Computed values

PET-OMat-S (machine-learned potential) gives the (110) surface of CoPt4Zn (P4/mmm) (5.8 Å film) a specific surface energy of 1.89 J/m2.

OFR2 gives the (110) surface of IrRhZnAl (F-43m) (4.2 Å film) (remark: doubtful: it includes the strain energy of another functional's geometry) a specific surface energy of 2.23 J/m2.

r2SCAN predicts that the (001) facet of Mg3WN3 (Cmcm) (4.4 Å thick layer) has a specific surface energy of 1.05 J/m2.

PBEsol gives the (11-20) surface of BaRh2In (R-3m) (9.2 Å film) a specific surface energy of 1.06 J/m2.

HSE06 predicts that the (100) facet of Zn2Ge3O8 (C2/m) (4.8 Å thick layer) has a specific surface energy of 0.52 J/m2.

EAM (force field) predicts that the (0001) facet of Pt7Au2 (P-31m) (20.6 Å thick layer) has a specific surface energy of 1.64 J/m2.

PBEsol predicts that the (110) surface of Zr3ZnN (Cmcm) (9.5 Å film) has a specific surface energy of 2.23 J/m2.

r2SCAN predicts that the (110) facet of LaYAuZn (P4mm) (5.1 Å thick layer) has a specific surface energy of 1.00 J/m2.

r2SCAN gives the (100) facet of IrGeP (Pmn2_1) (10.1 Å thick layer) a specific surface energy of 1.75 J/m2.

PBEsol gives the (110) facet of ZrPd2In (P4/mmm) (9.6 Å thick layer) a specific surface energy of 1.16 J/m2.

HISS predicts that the (100) facet of CuZn2Al (Pmmn) (4.3 Å thick layer) (remark: doubtful: it includes the strain energy of another functional's geometry) has a specific surface energy of 0.80 J/m2.

r2SCAN gives the (100) facet of IrIn5 (I4/mcm) (3.5 Å thick layer) a specific surface energy of 0.72 J/m2.

PBEsol predicts that the (101) facet of Mo5Ir4Ni (P4/mmm) (10.8 Å thick layer) has a specific surface energy of 3.34 J/m2.

MACE-MPA-0 (machine-learned potential) gives the (10-10) facet of Mn5Ir (P-62m) (15.1 Å thick layer) a specific surface energy of 2.57 J/m2.

HSE06 predicts that the (10-10) facet of Sc3CoIn3Ge2 (P-62m) (6.1 Å thick layer) (remark: doubtful: it includes the strain energy of another functional's geometry) has a specific surface energy of 1.10 J/m2.

PET-OMat-S (machine-learned potential) predicts that the (100) facet of TaRhCoZn (I-4m2) (6.0 Å thick layer) has a specific surface energy of 2.20 J/m2.

PBEsol predicts that the (010) facet of double perovskite La2ZnPtO6 (5.7 Å thick layer) has a specific surface energy of 1.35 J/m2.

LDA gives the (10-11) facet of Nb4VSn2 (R-3m) (8.0 Å thick layer) (remark: doubtful: it includes the strain energy of another functional's geometry) a specific surface energy of 2.56 J/m2.

r2SCAN gives the (010) facet of Sc2InN3 (C2/c) (4.8 Å thick layer) a specific surface energy of 2.46 J/m2.

PBEsol predicts that the (10-10) surface of CoPt2Ni3 (P-3m1) (4.6 Å film) has a specific surface energy of 2.27 J/m2.

PET-MAD-S 1.6 (machine-learned potential) gives the (11-20) facet of KIrS2 (P-3m1) (14.7 Å thick layer) a specific surface energy of 0.93 J/m2.

LDA gives the (001) facet of CdSnGe2O6 (C2/c) (10.5 Å thick layer) (remark: doubtful: it includes the strain energy of another functional's geometry) a specific surface energy of 0.71 J/m2.

HSE06 gives the (10-10) facet of FrMnBr3 (P6_3/mmc) (6.6 Å thick layer) (remark: not the ground state) a specific surface energy of 0.08 J/m2.

PBEsol predicts that the (010) surface of Sc2CuGa2 (C2/m) (6.2 Å film) has a specific surface energy of 1.72 J/m2.

HSE12 predicts that the (10-10) facet of YAuSi (P-62m) (12.0 Å thick layer) (remark: doubtful: it includes the strain energy of another functional's geometry) has a specific surface energy of 1.64 J/m2.

MACE-MPA-0 (machine-learned potential) predicts that the (001) facet of Ba2ScO4 (I4/mmm) (19.8 Å thick layer) has a specific surface energy of 0.38 J/m2.

MACE-MPA-0 (machine-learned potential) gives the (010) facet of Ba4AsSe2 (Cmcm) (15.1 Å thick layer) a specific surface energy of 0.38 J/m2.

r2SCAN+SOC predicts that the (101) facet of HfTi2Al4 (I4/mmm) (16.6 Å thick layer) has a specific surface energy of 1.86 J/m2.

r2SCAN+D3(BJ) gives the (100) facet of Zn3SSeTe (Imm2) (8.1 Å thick layer) a specific surface energy of 0.51 J/m2.

WC predicts that the (001) facet of VGe (P2_13) (7.2 Å thick layer) (remark: doubtful: it includes the strain energy of another functional's geometry) has a specific surface energy of 1.84 J/m2.

EAM (force field) predicts that the (110) facet of PtNiAl2 (Fm-3m) (10.5 Å thick layer) has a specific surface energy of 1.31 J/m2.

HSE06 gives the (10-10) facet of Zr3IrNi2Zn3 (P-62m) (12.2 Å thick layer) (remark: doubtful: it includes the strain energy of another functional's geometry) a specific surface energy of 2.00 J/m2.